Calculated properties

At the PBEsol level, Sr2Li2HfSe5 (C2/m) (-1% biaxial strain in the (001) plane) shows an atomic volume of 23.4 Å³ per atom.

At the PBEsol+DMFT level, monoclinic MnV2S6 (C2/m) shows a largest lasting magnetic moment of any d shell in the paramagnetic regime of 1.570 μB, a max. instantaneous d moment of 2.337 μB and a quasiparticle mass enhancement 1/Z of 2.122.

At the r2SCAN level, Zr2Rh2BiSb (P-4m2) (remark: doubtful) shows a relative permittivity εr (electronic contribution, averaged over directions) of 16.11 and a directionally averaged long-wavelength refractive index of 4.013.

At the optB86b-vdW level, tetragonal RePt3 (I4/mmm) shows an E_f of -0.05 eV/atom.